Simulation summary

compound  case  method  remark  kinetic energy of the slab (at 0.1 fs) [eV]  kinetic energy of the slab (at 1 fs) [eV]  kinetic energy of the slab (at 2 fs) [eV]  kinetic energy of the slab (at 2.9 fs) [eV]  kinetic energy of the slab (at 3.9 fs) [eV]  kinetic energy of the slab (at 5.1 fs) [eV]
rearranged form of amorphous SiO2 with F  one impact of a neutral 25 eV H atom, incident along the normal, on a line that passes 0.56 Å from F 1.4 Å below the top and 0.92 Å from Si 2.3 Å below the top, slab at 0 K, depths below the host's highest atom, negative above it  r2SCAN molecular dynamics  one trajectory, not a mean; a learned potential made the glass  0.00  0.00  0.00  0.00  0.16  0.93